B1 CTi, constrained to the TiN lattice by WC => density of states within about 0.2 eV of the Fermi level 0.146 states/eV per atom
ordered FeSn0.25Si0.75 [R3], +1% uniaxial strain parallel to [0001] by DFT-PBE => density of states within about 0.2 eV of the Fermi level 0.832 states/eV per atom, spin polarisation near the Fermi level -74.52 %, largest spin moment on one atom 1.531 μB, energy relative to the unstrained cell 0.853 meV/atom, uniaxial stress, positive in tension 2.337 GPa
Cd3Pd [Pm-3m] by DFT-PBEsol => density of states within about 0.2 eV of the Fermi level 0.304 states/eV per atom, mean Fermi velocity 11.99 10⁵ m/s
CaPd [Pm-3m], constrained to the CaHg lattice by DFT-PBE => density of states within about 0.2 eV of the Fermi level 0.430 states/eV per atom
RuBNP [P-6m2] by rev-vdW-DF2 => density of states within about 0.2 eV of the Fermi level 0.541 states/eV per atom, mean Fermi velocity 3.051 10⁵ m/s
HfNb2TaC4 [R3m] by DFT-PBEsol => density of states within about 0.2 eV of the Fermi level 0.299 states/eV per atom
AuGaSeTe [R3m], (0001) biaxial strain, ε∥ = +1%, ε⊥ = 0 by DFT-PBEsol => density of states within about 0.2 eV of the Fermi level 0.191 states/eV per atom, mean Fermi velocity 3.827 10⁵ m/s, energy relative to the unstrained cell 2.395 meV/atom, mean in-plane stress, positive in tension 1.461 GPa
HfSi [Cmmm] by DFT-r2SCAN => density of states within about 0.2 eV of the Fermi level 0.421 states/eV per atom
LiMgNiY2 [Cmmm] by optB86b-vdW => density of states within about 0.2 eV of the Fermi level 0.690 states/eV per atom
AgP3 [Pm-3m] by DFT (LDA) (remark: doubtful) => density of states within about 0.2 eV of the Fermi level 0.495 states/eV per atom, mean Fermi velocity 7.645 10⁵ m/s
WMoN2 [P63/mmc], +1.5% biaxial strain in the (0001) plane, other dimensions held by DFT-PBE => density of states within about 0.2 eV of the Fermi level 0.382 states/eV per atom, mean in-plane stress, positive in tension 11.62 GPa
Ag2S6SnW [R3] by DFT-r2SCAN (remark: doubtful) => density of states within about 0.2 eV of the Fermi level 0.188 states/eV per atom
Si4TiV [F222], (100) biaxial strain, ε∥ = -3.6%, ε⊥ = 0 by revPBE => density of states within about 0.2 eV of the Fermi level 0.281 states/eV per atom
ordered TiSe1.5S0.5 [Cm] by r2SCAN+rVV10 => density of states within about 0.2 eV of the Fermi level 0.142 states/eV per atom
Ba2N [R-3m] by rev-vdW-DF2 => density of states within about 0.2 eV of the Fermi level 0.616 states/eV per atom, mean Fermi velocity 2.809 10⁵ m/s
AlCHfTa [P-3m1], constrained to the TiTaAlC lattice by DFT-r2SCAN => density of states within about 0.2 eV of the Fermi level 0.294 states/eV per atom
PtS4Ta [P2/m] by LDA (VWN) => density of states within about 0.2 eV of the Fermi level 0.532 states/eV per atom
HfN4TaZr2 [P4mm] by LAK => density of states within about 0.2 eV of the Fermi level 0.329 states/eV per atom
rock-salt LaS [Fm-3m] by PW91 => density of states within about 0.2 eV of the Fermi level 0.577 states/eV per atom, mean Fermi velocity 7.000 10⁵ m/s, shear modulus (Hill average) 39.60 GPa, Young's modulus (Hill average) 102.0 GPa, elastic constant C11 192.4 GPa, elastic constant C12 24.17 GPa
body-centered cubic Cu, P = 9 GPa by rSCAN => density of states within about 0.2 eV of the Fermi level 0.279 states/eV per atom, mean Fermi velocity 11.66 10⁵ m/s
B3Ga2N4Sb [R3m] by PBE+D3 (remark: doubtful) => density of states within about 0.2 eV of the Fermi level 0.083 states/eV per atom
NiAs-type MnSb [P6_3/mmc] by DFT-PBEsol => density of states within about 0.2 eV of the Fermi level 0.623 states/eV per atom, spin polarisation near the Fermi level -8.80 %, largest spin moment on one atom 3.129 μB; vs measured: ordered moment 3.3 μB (NiAs type, powder, for Mn, 293 K, magnetic form factor extrapolated to zero scattering vector, neutron diffraction)
AuIn2Ni3 [P-6m2] by DFT-r2SCAN (remark: doubtful) => density of states within about 0.2 eV of the Fermi level 0.502 states/eV per atom
Nb2V2CN3 [Imm2], -3% uniaxial strain along [001] by DFT-PBE => density of states within about 0.2 eV of the Fermi level 0.473 states/eV per atom